Calculated properties

rhombohedral Al$_7$Mg$_6$ [R$\bar{3}$m] / r²SCAN / G 26 GPa / tensile modulus 68 GPa
tetragonal perovskite O$_3$PbV / r2SCAN+U / largest local moment 0.71 Bohr magnetons / magnetisation μ$_{0M}$ 0.00 T / ferromagnetic stabilization energy relative to the lowest competing magnetic order -16 meV per magnetic atom
Mg3Te2Se [Cc] / r²SCAN / G 15 GPa / tensile modulus 40 GPa
rhombohedral BaRh$_6$Ru$_6$Si$_6$ [R$\bar{3}$m], non-spin-polarized / r²SCAN / ΔH$_f$ -0.56 eV per atom
cubic BrK$_3$O [Pm$\bar{3}$m] / r²SCAN / volumetric mass density 2.53 g/cc / decomposition energy ΔE$_d$ (compound minus competing phases) 2 meV atom⁻¹ / cohesive energy (E$_{coh}$) 2.85 eV per atom
CuGeSiP3 [Cm] / r²SCAN / net magnetic moment μ 0.00 Bohr magnetons per atom
orthorhombic Ge$_2$RuY$_3$ [Pnma] / r2SCAN+DMFT at 600 K with a fixed double counting / proportion of states on the magnetic ions at the poorer edge of the DMFT band gap, defined as 0 if the gap is absent or set by a broad band 0.00 %
tetragonal Si$_2$Th$_2$Y [P4/mbm] / derived from the RPA on the volume (on r2SCAN's orbitals) / RPA-calculated Th mass loading per unit volume 6.21 g/cc
monoclinic H$_{10}$Mg$_3$Sr$_2$(100) surface [C2/m] / r²SCAN / surface energy σ 0.59 J/m^2
orthorhombic Ge$_4$La$_2$Mn [Amm2] / r²SCAN / V/N 22.9 A^3/atom
Sb2TeBr [R-3m] / r2SCAN+rVV10 / volumetric mass density 5.54 g/cc / decomposition energy ΔE$_d$ (compound minus competing phases) 29 meV atom⁻¹ / cohesive energy (E$_{coh}$) 2.66 eV per atom
orthorhombic AuGe$_4$K$_3$(110) surface [Pmmn] / r²SCAN / surface energy σ 0.27 J/m^2
tetragonal CFeSr [P4/nmm] / r2SCAN with spin-orbit coupling in second variation / orbital magnetic moment of the most magnetic atom (r2SCAN) 0.015 Bohr magnetons
L21 AlCo$_2$Zr / r²SCAN / V/N 14.1 A^3/atom
rhombohedral Li$_3$O$_8$V$_5$ [R$\bar{3}$m] / HSE / calculated bandgap 0.54 eV
TbPtGe2 [Immm], (105) surface / r²SCAN / surface energy σ 1.02 J/m^2
trigonal HfNZr [P3m1], non-spin-polarized / r²SCAN / G 83.7 GPa / tensile modulus 216 GPa
monoclinic Ge$_2$O$_7$V$_2$ [C2/c] / r2SCAN+U / ΔH$_f$ -2.13 eV per atom
orthorhombic CoCs$_2$F$_5$(201) surface [Cmmm] / r²SCAN / surface energy σ 0.28 J/m^2
cubic Cu$_6$SiZn(331) surface [Fm$\bar{3}$m] / r²SCAN / surface energy σ 1.52 J/m^2
rhombohedral K$_2$MnO$_8$Sn$_3$ [R3m] / HSE / ΔH$_f$ -1.72 eV per atom
monoclinic Li$_3$O$_{16}$Ti$_6$Zn$_3$ [P2$_1$] / r2SCAN+U / G 68 GPa / tensile modulus 174 GPa
rhombohedral AgF$_3$Mg [R$\bar{3}$c] / HSE / calculated bandgap 4.28 eV
Au2RuSn [P4/mmm] / r²SCAN / volumetric mass density 14.88 g/cc / cohesive energy (E$_{coh}$) 3.99 eV per atom / D(E$_F$) 0.412 per eV per atom